Simulation summary

compound; space group; method; remark; result
SnCs2Br2ClI3; Fmm2; DFT-PBE; doubtful; "mean high-frequency relative permittivity 3.675; polarization-averaged long-wavelength refractive index 1.917"
HfAl4ZnN6; Cm; DFT-PBEsol; -; mean high-frequency relative permittivity 5.391
Li3NbS4; P-43m; DFT-PBEsol; -; "mean high-frequency relative permittivity 3.142; polarization-averaged long-wavelength refractive index 1.772; signed birefringence (nε − nω) 0.000"
ordered Al0.25Ga0.75N; P-43m; DFT-r2SCAN; -; mean high-frequency relative permittivity 5.118